Au2GeSe3 (Cm, monoclinic)
functional: PBEsol+D3(BJ)
remark: doubtful: it includes the strain energy of another functional's geometry
formation energy per atom: 0.08 eV per atom